{"formula": "rutile TiO2, clean (110) surface", "case": "ordered monolayer of the carboxylic acid C12H22O2 (R-COOH → RCOO* + H*, R = undec-10-enyl, H* on a surface anion), packing density 2.61 molecules/nm², 1 per supercell", "xc": "optB88-vdW on rev-vdW-DF2 geometries", "remark": "this kind of calculation missed its lab check; sensitive to the slab's thickness; such changes were mostly too negative", "ΔΦ (vacuum level shift, no band bending) [eV]": -1.40}
{"formula": "amorphous In-Ga-Zn oxide (In:Ga:Zn = 1:4:1)", "case": "In atom (bonded to 6 O; to 5 O without the defect; 3.84 Å from the defect) at an O vacancy (charge 0; the missing O was bonded to 1 In, 1 Ga and 1 Zn; nearest metals Ga at 1.5 Å, In at 1.8 Å, Zn at 2.5 Å, Ga at 3.3 Å and Ga at 3.5 Å)", "xc": "LAK on r2SCAN geometries", "remark": "such values missed their lab check, which had only other elements; a learned potential made the glass", "¹¹⁵In quadrupole coupling C_Q (eQV_zz/h) [MHz]": 188}
{"formula": "F diffusion along the Σ7(321)[-111] STGB in fcc Rh", "xc": "DFT-PBEsol", "remark": "the same calculation in r2SCAN missed its lab check", "Arrhenius activation energy for diffusion along [-111], including any point-defect formation term [eV]": 1.36, "Arrhenius activation energy for diffusion along [1-45], including any point-defect formation term [eV]": 1.92, "minimum activation energy over directions, referenced to bulk diffusion [eV]": -1.11, "minimum Qgb plus segregation energy, relative to lattice diffusion [eV]": -2.57}
{"formula": "zinc-blende AlAs", "sg": "F-43m", "case": "vacancy of As, net spin 1 μB at charge 0 and 0 μB at charge -1", "xc": "HISS", "remark": "one charge is never the lowest (negative U); such values missed their lab check", "PL band width W(0 K) for hole capture by the -1 state [eV]": 0.24}
{"formula": "monoclinic HfO2", "sg": "P21/c", "case": "Si on Hf's site next to Sn on Hf's site, charge -1, spin 1/2, about C1 symmetry", "xc": "DD-PBE0 on HSE06 geometries", "remark": "this charge is never the stable one", "total spin-up minus spin-down population of the Hf atoms [electrons]": 0.05, "total spin-up minus spin-down population of the O atoms [electrons]": 0.53, "total spin-up minus spin-down population of the Si atoms [electrons]": 0.01, "total spin-up minus spin-down population of the Sn atoms [electrons]": 0.41}
{"formula": "HCO* on Ru(0001) with C5H5 preadsorbed at 1.3 nm⁻²", "case": "periodic surface cell of 1.59 square nanometres", "xc": "optB88-vdW//rev-vdW-DF2", "remark": "the same calculation in rev-vdW-DF2 missed its lab check on clean surfaces; an adsorbed state may be short-lived", "formation energy E_f with respect to gaseous CH4, H2O and H2 [eV]": 1.07}
{"formula": "O vacancy with one H inside, in amorphous InHfO (cation ratio In:Hf = 5:1)", "case": "mean over 6 sites with 4 In around the site, Fermi level at the conduction band minimum, against ½O2 and ½H2", "xc": "DFT-HSE06", "remark": "a learned potential made the glass; not checked against measurements", "E_f (q = +1) [eV]": 3.12}
{"formula": "layered-hexagonal AlN (constrained flat) with O at a 6.25% anion-site fraction and cation vacancies at a 2.08% cation-site fraction for charge balance", "case": "clamped to the wurtzite phase's (0001) plane at +2% biaxial strain, Al47N45O3 cell", "xc": "DFT-PBEsol", "remark": "not checked against measurements", "ΔE relative to the wurtzite film [meV per formula unit]": 227.7}
{"formula": "zircon (ZrSiO4)", "case": "point defect C_i", "xc": "DFT-r2SCAN", "carbon Bader net charge at a total defect charge of +4 [e]": 2.08, "carbon Bader net charge at a total defect charge of +2 [e]": 1.01, "carbon Bader net charge at a total defect charge of 0 [e]": -0.17, "carbon Bader net charge at a total defect charge of -1 [e]": -0.72, "carbon Bader net charge at a total defect charge of -2 [e]": -1.21}
{"formula": "surface scission of the Co–CH3N(CH2)CH2CH2N(CH3)CH3 bond, Co(CH3N(CH2)CH2CH2N(CH3)CH3)* → Co* + CH3N(CH2)CH2CH2N(CH3)CH3*, on CoSi2(110) with mixed Co/Si termination", "xc": "rev-vdW-DF2", "remark": "this method missed its lab check; an earlier saddle may be higher", "energy barrier for the surface reaction from the adsorbed initial state [eV]": 0.50}
{"formula": "a single Ir adatom on Si(111), with one CH3 on each top Si atom", "case": "unreacted with the surface", "xc": "HSE06+D3(BJ)//r2SCAN+rVV10", "remark": "the same calculation in r2SCAN+rVV10 missed its lab check; may include a change of the surface itself; an atom lies within the surface", "atomic binding energy to the surface, referenced to the atom in vacuum (positive if bound) [eV]": 5.41}
{"formula": "a-SiO2 (1.4 free OH nm⁻²)", "case": "etch step (*O)SiF3 + HF(g) + NH3(g) → *OH + NH3(g) + SiF4(g) (HF breaking the last Si-O back bond, with NH3 as the proton's relay; once the site has reacted with 2 HF), surface Si with pre-reaction bonds to F of 1.56, 1.57 and 1.58 Å and to O of 1.59 Å, of which the 1.59 Å one breaks, lateral cell area 1.45 nm²", "xc": "rev-vdW-DF2//r2SCAN+rVV10", "remark": "not checked against measurements; one patch of a glass that a learned potential made; one site of one small amorphous model; the product is barely a minimum; the surface is metastable, as it has a lower form", "adsorbed product complex energy with respect to the isolated reactants [eV]": -1.06, "ΔE for desorbing both volatile reaction products [eV]": 1.09}
{"formula": "Al3Sc", "sg": "Pm-3m", "case": "randomly placed Ni atoms on Al sites, 2.9 per 100 lattice sites, or 4% of the Al sites", "xc": "DFT-PBEsol", "density [g/cm³]": 3.22, "relative volume difference from the pristine crystal with the same number of sites (uncertain by 0.5 percentage points or more) [%]": -1.4}
{"formula": "Cu-Al compound CuAl", "sg": "C2/m, #12", "case": "N_i-V_Cu complex, vacant Cu 4i site, closest neighbor Al (2.49 Å), cell angle β = 125°", "xc": "DFT-r2SCAN", "remark": "not checked against measurements; a lower pair with a displaced host atom isn't counted", "formation energy relative to the most stable N site in the extreme Cu-rich limit, where a native defect has zero formation energy [eV]": 0.68, "formation energy relative to the most stable N site in the extreme Al-rich limit, where a native defect has zero formation energy [eV]": 0.68, "formation energy relative to the most stable N site, at the midpoint of the chemical potential range [eV]": 0.68}
{"formula": "HfN", "sg": "Fm-3m", "case": "Y migration by the vacancy mechanism, on Hf's site, paired with a vacancy of Hf, rich limits set by the pure elements or spontaneous vacancies, ignoring other compounds", "xc": "DFT-r2SCAN", "remark": "this method missed its lab check; diffusion in real samples may be far faster", "activation energy of diffusion with equilibrium vacancies, Hf-rich [eV]": 5.53, "activation energy of diffusion with equilibrium vacancies, N-rich [eV]": 4.64}
{"formula": "hafnium(IV) silicate", "sg": "I4_1/amd, #141", "case": "point defect Cu_Hf, charge -2, spin 1/2, about C2v symmetry, nucleus: Cu with 4 O at 2.06 to 2.11 Å, part of the defect and with the most spin", "xc": "PBEsol on HSE06 geometries", "remark": "transition-metal guests' couplings missed their lab check; much of the isotropic part may be the PAW potential's error; the orbital term is left out, and may be large", "isotropic ⁶³Cu HFCC [MHz]": -203}